Relaxed structures from a DFT study of one Kr atom in amorphous Sc2O3

They can include metastable forms, forms that only their symmetry keeps from distorting, and reference structures, such as a clean host or a free molecule. Many lattices were held, and may come from another functional. Learned potentials proposed many of the starting structures, and made any amorphous part.

A cell of the film with one added Kr (1 Kr, 63 O and 42 Sc atoms), relaxed in r2SCAN+rVV10:
106
Lattice="10.5868 -0.1743 -0.2127 -0.1764 10.6296 -0.2888 -0.2137 -0.2907 10.9899" pbc="T T T"
Sc 6.443 2.696 -0.206
O 2.208 1.712 -0.085
Sc 1.408 5.83 -0.08
O 7.982 7.883 -0.13
O 10.12 2.103 0.028
Sc 6.751 5.912 0.232
Sc 5.438 10.365 0.291
Sc 4.033 7.545 0.545
O 2.441 4.213 0.576
O 7.656 4.006 0.673
O 10.218 5.048 0.92
O 9.756 10.104 1.029
Sc 2.551 0.029 1.074
O 4.937 3.278 1.123
Sc 9.479 6.959 1.054
O 7.039 1.216 1.156
Sc 1.092 2.903 1.482
O 5.231 6.075 1.608
O 2.501 6.571 1.563
O 5.005 8.842 1.65
Sc 9.057 1.225 1.834
O 4.354 0.677 1.995
Sc 3.729 4.707 2.228
O 7.932 6.283 2.227
Sc 8.572 4.295 2.416
Kr 7.503 9.316 2.418
O 1.538 1.154 2.523
O 2.286 9.285 2.532
O 10.036 2.92 2.569
Sc 5.731 2.093 2.727
O -0.117 7.998 2.832
Sc 0.285 10.054 3.029
O 1.974 3.828 3.159
Sc 4.181 9.924 3.255
O 7.365 3.024 3.368
Sc 5.936 6.889 3.422
Sc 2.058 7.326 3.381
O 9.533 0.519 3.653
O 4.497 3.309 3.705
O 3.921 6.092 3.941
Sc 2.624 2.119 4.075
Sc 9.415 6.836 4.08
O 9.089 4.843 4.306
O 5.875 0.609 4.431
O 0.846 6.076 4.389
Sc 0.382 4.052 4.469
O 5.052 8.512 4.457
O 7.608 7.804 4.643
O 3.32 0.389 4.971
O 6.339 5.561 4.954
Sc 7.559 3.756 5.219
O 1 2.194 5.269
Sc 6.638 9.631 5.349
O 0.278 9.892 5.285
Sc 4.489 4.645 5.351
O 2.37 8.071 5.367
Sc 9.941 0.864 5.506
O 3.384 3.053 5.838
Sc 4.85 1.555 6.041
O 8.81 2.445 6.012
O 9.706 7.069 5.979
Sc 4.242 7.64 6.177
Sc 2.123 9.994 6.182
O 8.39 10.246 6.322
Sc 1.296 6.445 6.355
Sc 7.448 6.737 6.358
O 5.938 3.319 6.455
O 0.759 4.459 6.584
O 3.36 5.887 6.776
O 6.138 8.314 6.86
Sc 9.877 8.874 6.94
O 8.368 4.905 7.083
O 5.98 0.344 7.209
Sc 2.1 2.768 7.269
Sc 9.864 3.448 7.368
O 3.337 1.014 7.555
O 3.426 8.845 7.613
O 5.878 5.987 7.739
O 0.972 9.963 7.886
O 0.318 1.957 8.006
O 0.661 7.338 8.058
O 8.433 7.767 8.14
Sc 6.751 4.198 8.223
Sc 7.692 0.419 8.363
Sc 9.554 6.161 8.608
Sc 4.606 -0.184 8.663
O 2.893 3.797 8.78
Sc 4.038 5.504 8.77
Sc 6.573 7.778 8.991
O 7.693 2.406 9.096
Sc 1.936 8.483 9.123
O 9.32 -0.381 9.178
O -0.118 4.56 9.384
O 6.26 9.771 9.354
Sc 0.493 0.783 9.65
O 7.934 5.247 9.655
O 5.354 4.072 9.751
O 2.621 6.579 9.862
O 5.223 6.789 10.127
O 4.779 1.14 10.158
Sc 9.382 8.874 10.301
Sc 3.444 2.762 10.425
Sc 9.064 3.586 10.411
O 3.494 9.277 10.414
O 0.82 9.598 10.425
O -0.217 7.142 10.584

A cell of the film with one added Kr (1 Kr, 63 O and 42 Sc atoms), relaxed in r2SCAN+rVV10:
106
Lattice="10.5868 -0.1743 -0.2127 -0.1764 10.6296 -0.2888 -0.2137 -0.2907 10.9899" pbc="T T T"
O 0.707 9.931 -0.259
O 3.303 9.284 -0.191
O 2.187 1.681 0.012
O 10.218 2.048 0
Sc 1.475 5.75 -0.011
O 7.982 8.132 0.068
Sc 6.793 5.646 0.224
Sc 5.004 10.346 0.245
Sc 4.087 7.432 0.443
O 7.812 3.683 0.544
Sc 9.986 8.429 0.469
O 2.579 4.179 0.677
O -0.102 4.869 1.111
O 5.056 3.138 1.172
Sc 2.37 -0.006 1.289
O 6.965 0.735 1.306
Sc 1.063 2.961 1.505
O 5.199 5.986 1.519
O 9.297 10.06 1.459
O 2.563 6.63 1.569
Sc 7.378 9.272 1.619
O 5.33 8.765 1.659
O 7.802 6.083 2.13
O 4.17 0.644 2.17
Sc 8.814 4.326 2.185
Sc 8.94 1.351 2.327
Sc 3.852 4.593 2.324
O 1.366 1.108 2.662
Sc 5.792 1.937 2.733
O 10.158 2.863 2.723
O -0.08 8.074 2.668
O 2.26 9.298 2.675
O 7.59 2.831 3.187
O 2.095 3.794 3.214
Sc 5.938 6.845 3.238
Sc 1.997 7.368 3.34
Sc 0.211 10.076 3.298
O 7.539 8.385 3.374
Sc 4.215 9.819 3.357
Sc 9.142 6.917 3.635
O 4.688 3.163 3.809
O 9.415 0.455 3.999
Sc 2.699 2.046 4.037
O 4.071 5.94 3.954
O 9.207 4.884 4.117
O 6.036 0.417 4.225
O 0.84 6.176 4.438
Sc 0.505 4.105 4.5
O 5.186 8.41 4.507
O 6.606 5.581 4.808
O 3.409 0.339 5.004
Sc 7.762 3.756 4.993
Sc 6.888 9.456 5.184
O 1.183 2.172 5.303
O 2.503 8.115 5.343
O 0.385 9.85 5.39
Sc 4.726 4.719 5.479
O 8.783 7.633 5.453
Sc 10.216 0.884 5.764
Sc 4.916 1.501 5.848
O 8.995 2.471 5.946
O 3.611 3.124 5.915
O 6.407 2.931 6.321
Sc 1.565 6.395 6.301
Sc 4.303 7.791 6.293
Sc 2.206 9.988 6.401
O 0.966 4.446 6.536
Sc 7.414 6.527 6.488
O 8.692 -0.282 6.676
O 6.026 0.107 6.805
O 3.483 5.978 6.804
Sc 9.809 8.721 6.804
O 6.229 8.106 6.922
O 8.571 4.963 7.067
Sc 7.601 1.383 7.281
Sc 2.246 2.76 7.258
Sc 10.016 3.497 7.418
O 5.808 5.402 7.415
O 3.413 1.027 7.507
O 0.499 7.309 7.698
O 3.459 8.987 7.699
O 0.467 1.878 7.977
O 8.488 7.688 8.104
O 0.816 9.87 8.108
Sc 6.857 3.967 8.31
Sc 4.9 0.048 8.552
O 8.533 2.7 8.607
Sc 9.601 6.15 8.682
O 6.268 1.751 8.758
O 2.997 3.726 8.831
Sc 4.14 5.394 8.753
Sc 6.719 7.859 9.175
O 0.08 4.603 9.365
Sc 1.629 8.358 9.354
O 5.722 9.449 9.58
Kr 8.503 -0.217 9.674
O 7.97 5.262 9.672
Sc 0.54 0.793 9.793
O 2.703 6.48 9.806
O 5.471 4 9.883
O 5.366 6.639 10.021
Sc 9.252 3.518 10.322
O 4.507 0.967 10.354
O 0.145 7.115 10.395
Sc 3.466 2.724 10.506
Sc 6.218 2.146 10.743

A cell of the film with one added Kr (1 Kr, 63 O and 42 Sc atoms), relaxed in r2SCAN+rVV10:
106
Lattice="10.5868 -0.1743 -0.2127 -0.1764 10.6296 -0.2888 -0.2137 -0.2907 10.9899" pbc="T T T"
Sc 9.639 9.017 -0.427
O 10.125 1.992 -0.081
O 7.824 7.969 -0.149
Sc 1.323 5.812 0.073
Sc 6.817 5.932 0.228
Sc 5.439 10.447 0.234
O 2.434 4.155 0.548
O 7.693 3.986 0.626
Sc 3.972 7.606 0.633
O 10.373 4.634 0.822
Sc 2.585 -0.028 1.114
O 4.931 3.29 1.112
O 6.98 1.204 1.169
Sc 1 2.888 1.407
O 9.159 9.944 1.359
O 5.176 6.114 1.58
O 2.498 6.438 1.614
O 5.709 8.924 1.654
Sc 7.706 8.551 1.788
O 4.357 0.693 2.011
O 7.841 6.431 2.062
Sc 8.812 4.466 2.155
Sc 3.693 4.685 2.204
O 2.91 8.947 2.159
Sc 8.753 1.367 2.266
O 1.458 0.926 2.566
O 10.044 2.826 2.598
Sc 5.727 2.148 2.692
O 0.187 8.236 2.962
O 1.99 3.696 3.117
O 7.511 2.989 3.24
Sc 4.36 9.902 3.231
Sc 0.05 10.18 3.227
Sc 2.087 7.371 3.347
Sc 5.87 6.851 3.365
O 4.544 3.333 3.691
O 7.667 8.288 3.837
O 3.965 6.064 3.947
Sc 9.495 6.993 3.858
O 9.208 0.443 3.966
Sc 2.669 2.014 3.999
O 9.139 5.039 4.025
O 5.947 0.58 4.35
O 0.888 6.094 4.411
O 5.117 8.476 4.435
Sc 0.41 4.02 4.481
O 3.402 0.259 4.942
O 6.477 5.676 4.906
Sc 7.749 3.999 4.989
Sc 6.789 9.593 5.18
O 1.156 1.996 5.251
O 2.461 8.084 5.331
O 9.552 2.99 5.416
Sc 4.513 4.6 5.351
O 0.298 9.948 5.359
Sc 10.09 0.933 5.731
O 3.416 2.957 5.791
O 9.332 7.296 5.751
Sc 4.793 1.446 6.059
Kr 7.595 1.722 6.195
Sc 4.341 7.655 6.187
Sc 2.125 9.924 6.212
Sc 1.513 6.415 6.309
O 5.835 3.494 6.444
Sc 7.512 6.691 6.426
O 1.042 4.448 6.547
O 8.415 10.082 6.483
O 6.276 8.266 6.694
O 3.47 5.885 6.775
O 8.375 4.829 7
Sc 9.841 8.777 7.035
Sc 2.143 2.689 7.235
Sc 10.042 3.622 7.249
O 5.801 0.158 7.275
O 3.262 0.938 7.533
O 3.391 8.707 7.679
O 5.912 6.025 7.787
O 0.167 1.924 7.907
O 0.582 7.261 7.88
O 0.962 9.889 7.994
Sc 6.716 4.185 8.191
O 8.406 7.638 8.158
Sc 7.612 0.187 8.524
Sc 4.464 -0.262 8.714
O 2.917 3.735 8.735
Sc 4.032 5.499 8.823
Sc 9.55 6.136 8.796
Sc 6.531 7.713 9.002
O 7.585 2.284 9.113
O 9.084 10.056 9.069
Sc 1.767 8.343 9.232
O -0.102 4.525 9.331
O 6.141 9.682 9.36
O 7.913 5.192 9.614
Sc 0.413 0.712 9.701
O 5.339 4.056 9.726
O 2.607 6.551 9.946
O 4.767 1.121 10.157
O 5.178 6.782 10.16
Sc 9.073 3.433 10.288
Sc 3.407 2.733 10.413
O -0.097 7.158 10.508
O 3.475 9.226 10.471
O 0.744 9.599 10.609
Sc 6.205 2.434 10.752
O 1.985 1.359 10.884

A cell of the film with one added Kr (1 Kr, 63 O and 42 Sc atoms), relaxed in r2SCAN+rVV10:
106
Lattice="10.5868 -0.1743 -0.2127 -0.1764 10.6296 -0.2888 -0.2137 -0.2907 10.9899" pbc="T T T"
Sc 6.469 2.7 -0.208
O 7.788 7.795 -0.188
O 10.12 1.916 0.119
Sc 1.335 5.805 0.079
Sc 6.876 5.895 0.247
Sc 5.514 10.457 0.259
O 2.461 4.165 0.578
Sc 4.035 7.62 0.589
O 7.708 3.984 0.665
O 10.406 4.66 0.907
O 8.976 9.85 1.001
Sc 2.626 0.047 1.057
O 4.924 3.325 1.068
O 7.076 1.263 1.172
Sc 1.067 2.966 1.566
O 5.209 6.135 1.615
O 2.521 6.522 1.609
O 5.673 8.861 1.611
Sc 7.72 8.499 1.683
Sc 9.151 1.148 1.824
O 4.465 0.646 1.928
O 7.915 6.392 2.084
Sc 3.68 4.796 2.163
Sc 8.725 4.431 2.31
O 2.677 9.103 2.298
O 1.675 1.15 2.5
Sc 5.616 2.337 2.677
O 9.984 2.844 2.698
O 0.163 8.213 3.122
O 1.955 3.815 3.232
O 7.269 3.308 3.29
Sc 4.156 10.028 3.318
Sc 5.868 6.961 3.361
Sc 2.025 7.299 3.415
Sc 0.821 10.103 3.447
O 9.923 0.339 3.608
O 4.489 3.677 3.619
O 7.581 8.264 3.674
Sc 9.369 7.043 3.91
Kr 7.327 0.54 4.01
Sc 2.796 2.119 4.133
O 3.979 6.304 4.054
O 9.126 5.034 4.213
O 4.82 1.291 4.396
O 0.861 6.058 4.532
O 5.18 8.731 4.518
Sc 0.345 3.983 4.555
O 2.737 0.016 4.767
O 6.444 5.77 4.976
Sc 7.677 3.904 5.103
O 1.141 2.145 5.323
Sc 4.585 4.722 5.331
O 2.391 8.049 5.382
Sc 7.08 9.175 5.442
Sc 10.057 0.859 5.53
O 0.251 9.862 5.61
O 9.111 2.642 5.668
O 8.793 7.741 5.722
O 3.483 3.126 5.898
Sc 4.269 7.691 6.08
Sc 4.932 1.723 6.307
O 6.105 3.389 6.4
Sc 1.541 6.315 6.377
Sc 2.108 9.882 6.35
Sc 7.441 6.533 6.586
O 8.594 -0.234 6.697
O 0.84 4.388 6.652
O 3.518 5.893 6.797
O 6.202 8.171 6.883
O 8.478 4.858 7.084
Sc 9.818 8.906 7.104
O 5.999 0.305 7.257
Sc 2.106 2.692 7.25
Sc 9.921 3.37 7.373
O 3.346 0.94 7.487
O 0.485 7.306 7.74
O 3.449 8.737 7.659
O 5.958 5.878 7.866
O 0.282 1.824 7.977
O 1.021 9.853 8.137
Sc 6.826 4.103 8.273
O 8.44 7.62 8.293
Sc 7.666 0.334 8.454
Sc 4.589 -0.278 8.669
O 2.931 3.734 8.737
Sc 9.62 6.036 8.681
Sc 4.07 5.457 8.821
O 9.13 10.053 8.926
Sc 6.496 7.714 9.028
O 7.745 2.317 9.089
Sc 1.729 8.311 9.316
O 6.219 9.703 9.349
O -0.064 4.435 9.384
Sc 0.453 0.683 9.739
O 5.378 3.964 9.694
O 8.004 5.114 9.652
O 2.623 6.513 9.913
O 4.819 1.111 10.131
O 5.172 6.713 10.164
Sc 9.358 8.606 10.348
Sc 3.435 2.728 10.395
Sc 9.138 3.473 10.425
O -0.003 7.13 10.379
O 3.49 9.182 10.487
O 0.705 9.584 10.685
O 2.026 1.371 10.808

A cell of the film (63 O and 42 Sc atoms), relaxed in r2SCAN+rVV10:
105
Lattice="10.5868 -0.1743 -0.2127 -0.1764 10.6296 -0.2888 -0.2137 -0.2907 10.9899" pbc="T T T"
O 2.209 1.691 -0.052
O 7.929 7.877 -0.121
O 10.101 2.079 0.033
Sc 1.39 5.829 -0.049
Sc 6.754 5.936 0.232
Sc 5.522 10.287 0.337
O 2.402 4.191 0.587
Sc 4.054 7.561 0.595
O 7.637 4.001 0.659
O 10.181 5.056 0.936
Sc 2.57 -0.002 1.103
O 4.923 3.256 1.112
Sc 9.448 7.016 1.056
O 9.597 9.96 1.076
O 7.042 1.171 1.18
Sc 1.053 2.866 1.5
O 5.217 6.054 1.595
O 2.508 6.558 1.571
O 5.327 8.772 1.767
Sc 9.004 1.135 1.867
O 4.391 0.614 1.981
Sc 3.71 4.703 2.222
O 7.912 6.308 2.2
Sc 8.571 4.297 2.391
O 1.477 1.089 2.542
O 2.37 9.234 2.518
O 9.986 2.854 2.602
Sc 5.728 2.086 2.722
O -0.076 7.972 2.831
Sc 0.219 9.997 3.03
O 1.933 3.805 3.163
Sc 5.988 7.029 3.317
Sc 4.235 9.911 3.263
O 7.314 3.086 3.366
Sc 2.102 7.301 3.413
O 9.346 0.333 3.671
O 4.468 3.284 3.693
O 3.878 6.083 3.916
Sc 2.595 2.103 4.085
Sc 9.414 6.873 4.059
O 9.086 4.885 4.269
O 5.919 0.608 4.399
O 0.85 6.086 4.433
O 7.613 7.955 4.446
Sc 0.355 4.053 4.487
O 5.045 8.524 4.497
O 6.339 5.663 4.936
O 3.355 0.392 4.962
Sc 7.559 3.821 5.203
O 0.976 2.177 5.262
Sc 4.489 4.666 5.307
Sc 6.698 9.675 5.26
O 0.304 9.91 5.279
O 2.405 8.069 5.411
Sc 9.906 0.857 5.463
O 3.37 3.071 5.83
O 8.848 2.497 5.934
Sc 4.857 1.581 6.018
O 9.59 7.14 5.973
Sc 4.305 7.646 6.222
Sc 2.144 9.993 6.182
Sc 7.456 6.8 6.289
O 8.413 10.275 6.327
O 5.939 3.364 6.421
Sc 1.361 6.43 6.372
O 0.756 4.454 6.595
O 3.38 5.88 6.78
O 6.22 8.356 6.82
Sc 9.89 8.904 6.971
O 8.365 4.934 7.063
O 5.998 0.39 7.19
Sc 2.099 2.771 7.274
Sc 9.854 3.439 7.37
O 3.351 1.021 7.534
O 5.876 6.046 7.733
O 3.477 8.833 7.679
O 1.01 9.963 7.908
O 0.318 1.964 8.024
O 0.665 7.348 8.032
Sc 6.748 4.233 8.209
O 8.463 7.81 8.207
Sc 7.698 0.422 8.355
Sc 4.646 -0.151 8.635
Sc 9.549 6.158 8.586
O 2.881 3.794 8.79
Sc 4.031 5.505 8.79
Sc 6.57 7.765 8.979
O 7.695 2.419 9.069
O 9.336 -0.366 9.164
Sc 1.937 8.47 9.161
O 6.27 9.771 9.346
O -0.13 4.562 9.389
O 7.925 5.253 9.638
Sc 0.502 0.782 9.668
O 5.351 4.066 9.73
O 2.618 6.571 9.895
O 5.205 6.798 10.136
O 4.771 1.126 10.155
Sc 9.333 8.856 10.266
Sc 3.422 2.747 10.436
Sc 9.053 3.582 10.409
O 0.797 9.594 10.462
O -0.242 7.14 10.575
O 3.506 9.183 10.563
Sc 6.213 2.4 10.771

A cell of the film with one added Kr (1 Kr, 63 O and 42 Sc atoms), relaxed in r2SCAN+rVV10:
106
Lattice="10.6758 -0.2415 -0.0293 -0.237 10.7032 0.0977 -0.0267 0.1003 10.9111" pbc="T T T"
Sc 3.372 2.191 0.08
Sc 6.287 4.139 0.123
Sc 8.227 1.619 0.279
Sc 5.607 10.115 0.494
O 9.817 -0.187 0.601
Sc 8.948 5.398 0.566
O 2.571 3.896 0.774
O 2.183 6.926 0.878
Sc 6.241 7.173 0.862
O 1.522 1.216 1.023
O 8.105 3.591 1.177
O 9.824 7.237 1.185
Sc 3.609 5.569 1.272
O 7.299 8.844 1.427
O -0.032 4.811 1.456
Sc 2.655 10.355 1.536
O 6.568 0.974 1.564
O 3.802 1.697 2.049
O 5.395 3.998 2.053
O 7.532 6.036 2.07
O 4.356 9.468 2.161
O 9.011 1.359 2.319
Sc 0.074 0.502 2.403
Sc 0.933 6.529 2.382
O 4.96 6.696 2.387
Sc 9.555 3.19 2.607
Sc 2.453 3.087 2.715
O 2.34 5.143 2.885
Sc 8.67 7.593 2.897
Sc 7.463 10.443 2.975
Sc 5.489 2.108 3.059
O 0.635 2.503 3.308
O 9.208 9.463 3.303
O 1.544 10.299 3.255
Sc 6.129 5.356 3.474
Sc 4.326 8.181 3.658
O 10.181 6.658 3.892
O 2.3 7.434 3.864
O 6.998 1.071 4.267
O 6.406 9.049 4.325
O 3.475 3.569 4.423
O 4.342 1.057 4.612
O 9.21 3.425 4.568
O 7.632 6.362 4.74
O 6.157 3.725 4.847
Sc 2.913 5.463 4.804
Sc 2.304 10.647 5.031
O 4.849 6.356 5.078
Sc 0.548 3.108 5.27
O 0.848 5.031 5.263
Sc 0.876 7.617 5.314
Kr 9.881 0.517 5.373
Sc 9.273 5.312 5.393
O 3.816 9.251 5.397
Sc 5.472 10.544 5.532
O 1.985 1.723 5.773
Sc 7.566 2.46 5.755
Sc 7.319 8.093 5.945
Sc 4.249 2.598 6.054
O 1.038 9.396 6.096
Sc 6.198 5.223 6.508
O 2.309 6.705 6.462
O 5.987 1.398 6.654
O 8.126 4.254 6.833
O 10.229 6.426 6.855
Sc 3.871 7.837 6.872
O 8.749 9.055 6.87
O 2.832 4.029 7.158
O 5.921 9.02 7.236
O 0.181 3.404 7.363
Sc 1.142 5.296 7.432
O 7.32 6.675 7.401
O 8.281 1.579 7.547
O 5.377 3.755 7.534
Sc 1.937 2.188 7.746
O 4.808 6.312 7.843
Sc -0.088 9.537 7.799
O 3.838 1.379 7.972
Sc 7.701 10.281 8.311
O 1.404 0.322 8.357
Sc 9.017 3.198 8.467
Sc 8.985 6.645 8.543
O 2.955 8.511 8.517
Sc 5.9 2.029 8.638
Sc 3.963 4.762 8.804
Sc 6.092 7.485 8.926
O 9.487 10.345 9.149
Sc 2.971 10.384 9.126
O 1.968 5.585 9.298
O -0.145 8.088 9.285
O 7.857 8.394 9.374
O 9.826 5.029 9.526
O 1.812 2.627 9.679
O 7.353 3.072 9.714
O 6.911 0.451 9.784
O 4.788 3.213 10.005
Sc 1.751 7.716 9.985
Sc 0.469 0.955 10.19
O 9.953 2.403 10.242
O 7.356 6.094 10.29
O 5.277 8.48 10.442
Sc 0.811 4.209 10.527
O 4.862 5.759 10.618
O 4.118 0.416 10.662
O 1.706 9.654 10.723
Sc 9.194 8.882 10.768

A cell of the film with one added Kr (1 Kr, 63 O and 42 Sc atoms), relaxed in r2SCAN+rVV10:
106
Lattice="10.6758 -0.2415 -0.0293 -0.237 10.7032 0.0977 -0.0267 0.1003 10.9111" pbc="T T T"
Sc 8.128 1.621 0.11
Sc 6.364 4.216 0.13
Sc 8.653 8.878 0.171
Sc 5.43 10.139 0.31
O 0.688 9.952 0.631
Sc 9.011 5.515 0.842
O 2.628 3.837 0.861
Sc 5.94 7.195 0.851
O 1.508 1.488 1.128
O 8.109 3.624 1.16
Sc 3.354 5.628 1.18
O 6.988 8.955 1.322
O 6.571 0.919 1.456
Sc 0.361 8.215 1.503
Sc 2.636 10.536 1.462
O 0.052 4.602 1.568
O 1.992 7.105 1.594
O 4.149 9.282 1.696
O 9.175 1.08 1.995
O 3.86 1.578 2.027
O 5.475 3.859 2.013
O 7.309 6.179 2.057
Sc 0.302 0.437 2.423
O 4.72 6.648 2.386
O 9.894 6.552 2.439
O 9.411 9.162 2.38
Sc 9.544 2.988 2.469
Sc 2.45 2.943 2.714
Sc 7.583 10.395 2.788
Sc 5.59 2.02 3.008
O 2.644 4.991 3.049
Sc 0.871 5.847 3.128
Sc 3.442 8.067 3.119
O 1.789 10.061 3.24
O 0.618 2.367 3.335
Sc 8.338 7.452 3.337
Sc 5.925 5.249 3.469
O 7.035 0.924 4.086
O 1.897 7.271 4.215
O 9.132 3.642 4.296
O 7.257 8.988 4.335
O 3.118 3.262 4.625
O 6.061 3.417 4.723
O 4.239 8.957 4.708
O 4.532 0.942 4.841
O 7.413 5.98 4.777
O 9.527 7.28 5.003
O 0.636 5.121 5.101
Sc 0.341 2.945 5.241
Sc 2.844 5.245 5.162
O 4.744 5.956 5.165
Sc 2.574 10.442 5.221
O 9.629 1.293 5.402
Sc 7.857 2.273 5.469
Sc 5.762 10.305 5.488
Sc 9.226 5.269 5.642
Sc 0.742 7.689 5.815
O 1.641 1.458 5.936
Sc 4.443 2.659 5.923
O 0.883 9.589 5.902
Sc 7.91 8.108 6.098
Sc 4.199 7.753 6.421
Sc 6.346 5.216 6.482
Sc -0.016 0.297 6.701
O 2.41 6.736 6.715
O 8.193 3.904 6.795
O 6.79 1.039 6.87
O 6.097 8.723 6.955
O 8.882 9.521 6.951
O 3.45 9.57 6.984
O 2.906 4.155 7.103
O 10.4 6.422 7.324
O 0.312 3.593 7.362
O 5.454 3.751 7.432
O 7.715 6.506 7.433
Sc 1.999 2.395 7.71
O 3.947 1.581 7.768
Sc 1.239 5.392 7.792
O 5.011 6.352 7.811
O 9.52 1.193 8.137
O 1.373 0.347 8.406
Sc 7.853 10.519 8.411
Sc 5.924 2.112 8.544
Sc 9.244 3.19 8.524
Sc 3.058 10.542 8.599
Sc 4.096 4.854 8.788
Sc 6.318 7.531 8.774
Sc 9.164 6.678 8.927
O 8.056 8.543 9.222
O 2.206 5.28 9.523
O 6.649 0.549 9.648
O 7.437 3.086 9.58
O 9.995 4.934 9.573
Kr 2.124 8.133 9.564
O 1.839 2.555 9.675
O 4.863 3.268 9.971
Sc 0.404 1.006 10.148
O 5.341 8.512 10.165
O 7.414 6.15 10.336
O 9.13 0.048 10.366
O 3.809 0.35 10.438
O 10.003 2.478 10.447
Sc 0.83 4.105 10.662
O 4.844 5.794 10.709
Sc 3.409 2.341 10.921
O 9.876 7.369 10.851

A cell of the film with one added Kr (1 Kr, 63 O and 42 Sc atoms), relaxed in r2SCAN+rVV10:
106
Lattice="10.6758 -0.2415 -0.0293 -0.237 10.7032 0.0977 -0.0267 0.1003 10.9111" pbc="T T T"
Sc 3.313 2.154 0.136
Sc 6.357 4.125 0.141
Sc 8.2 1.56 0.199
Sc 9.002 8.572 0.177
O 9.548 10.405 0.404
Sc 5.557 10.114 0.515
Sc 9.021 5.617 0.749
O 1.501 1.111 0.87
O 2.55 3.867 0.853
O 2.216 6.999 1.024
Sc 6.139 7.14 0.983
O 8.125 3.669 1.078
Sc 3.567 5.543 1.366
Sc 2.593 10.234 1.437
O -0.009 4.899 1.475
O 7.287 8.836 1.49
O 6.503 0.99 1.553
O 9.795 7.335 1.691
O 3.697 1.65 2.123
O 5.447 3.959 2.112
O 8.974 1.291 2.156
O 7.501 6.093 2.173
O 4.321 9.417 2.172
Sc 0.044 0.452 2.312
Sc 9.564 3.159 2.413
O 4.904 6.652 2.518
Sc 0.922 6.628 2.564
Sc 2.382 3.107 2.784
Sc 5.413 2.078 3.041
O 2.294 5.162 2.973
Sc 7.437 10.492 3.018
O 1.533 10.264 3.13
O 0.574 2.404 3.221
Sc 8.576 7.644 3.199
O 9.182 9.579 3.356
Sc 6.113 5.325 3.568
Sc 4.296 8.182 3.756
O 2.259 7.445 4.018
O 10.168 6.763 4.146
O 6.864 1.066 4.241
O 9.05 3.641 4.252
O 3.442 3.543 4.442
O 6.353 9.033 4.399
O 4.388 1.12 4.837
O 7.585 6.353 4.843
Sc 2.813 5.435 4.931
Sc 2.315 10.667 4.916
O 6.099 3.701 4.95
Sc 0.252 2.933 5.219
O 4.802 6.324 5.211
O 0.776 4.902 5.328
Sc 9.314 5.307 5.391
Sc 7.756 2.409 5.504
Sc 0.848 7.709 5.516
O 3.797 9.264 5.5
O 9.473 1.398 5.598
Sc 5.511 10.551 5.699
O 1.599 1.515 5.754
O 0.831 9.629 5.789
Sc 4.396 2.803 6.011
Sc 7.301 8.126 6.027
Sc 10.485 0.041 6.59
Sc 6.323 5.181 6.615
O 2.261 6.689 6.583
O 8.539 9.512 6.576
O 8.22 4.03 6.817
O 10.226 6.292 6.931
Sc 3.919 7.741 6.946
O 6.74 1.146 6.98
O 2.933 4.06 7.11
O 5.894 8.94 7.32
O 0.286 3.248 7.355
Sc 1.054 5.176 7.487
O 7.457 6.657 7.48
O 5.446 3.699 7.599
Sc 2.074 2.227 7.662
O 3.982 1.297 7.751
O 4.94 6.271 7.966
O 1.398 0.45 8.28
Kr -0.04 8.85 8.306
Sc 7.583 10.331 8.256
O 9.446 0.796 8.405
Sc 9.178 2.968 8.447
O 3.015 8.419 8.594
Sc 5.797 1.971 8.728
Sc 9.081 6.391 8.679
Sc 3.978 4.768 8.865
Sc 6.236 7.513 8.987
O 10.027 4.685 9.15
Sc 2.887 10.307 9.052
O 7.993 8.608 9.334
O 2.035 5.577 9.355
O 1.887 2.69 9.611
O 7.409 2.99 9.606
O 6.86 0.45 9.816
Sc 0.418 1.004 10.038
O 4.781 3.2 10.082
Sc 1.677 7.597 10.116
O 7.454 6.182 10.347
O 10.204 6.987 10.286
O 10.02 2.449 10.462
Sc 0.817 4.205 10.549
O 5.361 8.454 10.489
O 4.076 0.388 10.584
O 1.663 9.573 10.626
O 4.911 5.742 10.768
